formula & symmetry & system & functional & remark & result & experiment \\
\hline
Zr$_7$HfS$_4$ & Cmc2$_1$ & far pair & HISS & - & DOS near E$_F$ (about ±0.4 eV) 0.320 states/eV per atom & - \\
ZrHf$_3$O$_8$ & Pm & point defect $\mathrm{V_{Zr}}$[0], 48-atom cell, from the pure elements & PBEsol & - & E$_f$ 15.13 eV & - \\
ScAuCuGa & F-43m & Ag substituting for Cu, 1 in 8 & SevenNet-l3i5 (machine-learned potential) & - & energy of substitution -0.05 eV & - \\
Cs2PdH4 & P42/mnm & (100) surface, 6.1 Å film & MACE-MPA-0 (machine-learned potential) & - & E$_{surf}$ 0.25 J/m² & - \\
NaSmTe2 & R-3m & (11-20) surface, 4.5 Å film & r²SCAN & - & maximum site-projected spin moment 5.404 Bohr magnetons & - \\
Al$_9$CuAgTi & P4mm & point defect $\mathrm{Cd_{Al}}$ (next to 8 Al, 2 Cu and 2 Ti), 1 in 36 & PBEsol & - & energy of substitution 0.41 eV & - \\
ZrNi$_2$Ge$_2$ & I4/mmm & point defect $\mathrm{Zn_{Ge}}$, 1 in 10 & r²SCAN & - & DOS near E$_F$ (about ±0.4 eV) 0.671 states/eV per atom & - \\
Pd$_4$Mn(110) surface & I4/m & 12.9 Å film & r²SCAN & not the ground state & DOS near E$_F$ (about ±0.2 eV) 0.851 states/eV per atom; electron spin polarization in an energy window around E$_F$ -27.01 %; maximum site-projected spin moment 4.327 Bohr magnetons & - \\
PdCs$_2$I$_2$Br$_4$ & I4/mmm & point defect $\mathrm{Te_{Br}}$, 1 in 16 & r²SCAN & - & lattice parameter a 8.556 Å; c lattice constant 9.131 Å; mean distance between the dopant and the closest atom 2.599 Å; relative variation of the volume per atom 0.706 % & - \\
W2Rh3Co3 & P-6m2 & neutral W vacancy (site 1 of 2), 24-atom cell & r²SCAN & - & mean radial shift ⟨Δr⟩ of the defect's first neighbours (negative if inward) -0.009 Å; maximum change in position of a host atom 0.087 Å & - \\
CaSi3 & I4/mmm & Ti substituting for Ca (17-fold site), 1 in 16 & HSE06 & doubtful: it includes the strain energy of another functional's geometry & energy of substitution 1.54 eV & - \\
Co$_3$Fe$_4$(100) surface & I4/mmm & 7.0 Å film & r²SCAN & - & DOS near E$_F$ (about ±0.2 eV) 0.649 states/eV per atom; electron spin polarization in an energy window around E$_F$ -55.84 %; maximum site-projected spin moment 3.244 Bohr magnetons & - \\
In$_5$Ag & P4/mmm & - & r²SCAN & - & DOS near E$_F$ (about ±0.4 eV) 0.417 states/eV per atom & - \\
AlIn$_2$As$_3$(10$\bar{1}$0) surface & P$\bar{3}$m1 & 16.9 Å film & PBEsol & - & E$_{surf}$ 0.70 J/m² & - \\
PbBrI & Pnma & - & HSE06 & - & calculated E$_g$ 3.41 eV & - \\
Hg$_4$BeTe$_5$ & - & (010) film, about 9 Å thick (on the ordered crystal's own axes) & PBEsol & - & ionization potential (IP) 4.97 eV & - \\
PdPt$_3$Hf$_2$(110) surface & P4mm & 4.8 Å film & PBEsol & - & E$_{vac}$ − E$_F$ 4.40 eV & - \\
FeMoV$_2$ & Fm$\bar{3}$m & point defect $\mathrm{Ru_{Fe}}$, 1 in 8 & HSE06 & - & DOS near E$_F$ (about ±0.4 eV) 0.269 states/eV per atom & - \\
V4Mo3Co & P4/mmm & Nb substituting for Mo (8-fold site), 1 in 12 & r2SCAN+rVV10 & doubtful: it includes the strain energy of another functional's geometry & energy of substitution 0.37 eV & - \\
Zn$_4$Ba$_3$Ge$_2$ & C2/m & point defect $\mathrm{V_{Ge}}$[0], 27-atom cell & r²SCAN & - & mean radial shift ⟨Δr⟩ of the defect's first neighbours (negative if inward) 0.304 Å; maximum change in position of a host atom 0.350 Å & - \\
AgAlTe2 & Pmn21 & - & SevenNet-0 (machine-learned potential) & without LO-TO splitting & highest Γ-point phonon frequency 323 cm^-1 & - \\
Co4NiCu & P3m1 & - & vdW-DF & - & magnetic moment 1.16 μB/atom & - \\
NbTaCoSe$_6$ & Cm & - & LDA & - & DOS near E$_F$ (about ±0.4 eV) 0.719 states/eV per atom & - \\
1T-TiSe$_2$ & P$\bar{3}$m1 & point defect $\mathrm{Co_{Ti}}$, 1 in 9 & LDA & - & DOS near E$_F$ (about ±0.4 eV) 0.378 states/eV per atom & - \\
CaSb$_2$O$_4$ & C2/m & sheet, 2 layers & r2SCAN+D3(BJ) & - & directionally averaged hole effective mass (harmonic mean) 1.370 m0 & - \\
ScMo5 & Cmmm & neutral Sc vacancy, 36-atom cell, Sc-rich & HSE06 & doubtful: it includes the strain energy of another functional's geometry & E$_f$ 4.09 eV & - \\
CoAsS(010) surface & Pmn2$_1$ & 4.5 Å film & HISS & - & calculated E$_g$ 0.00 eV & bulk CoAsS (cobaltite, Pca21): band gap 0.6 eV (298 K) \\
Sr2AuBi & P4/mmm & neutral Sr vacancy, 32-atom cell & r2SCAN+SOC & - & DOS near E$_F$ (about ±0.4 eV) 0.356 states/eV per atom & - \\
Mo$_2$V(001) surface & C2/m & 8.7 Å film & HSE06 & - & DOS near E$_F$ (about ±0.2 eV) 0.583 states/eV per atom & - \\
Ni$_5$PdFe$_3$Mn & Pmm2 & - & r²SCAN & doubtful: it relaxed to a cell whose proportions differ from the given one's by over 8% & incompressibility 176 GPa & - \\
IrWHf2O8 & Cmmm & neutral O self-interstitial, 24-atom cell, from the pure elements & r2SCAN+D3(BJ) & - & E$_f$ -0.88 eV & - \\
RuRh2NiAl4 & P4mm & - & SevenNet-0 (machine-learned potential) & - & ΔE$_f$ -0.92 eV/atom & - \\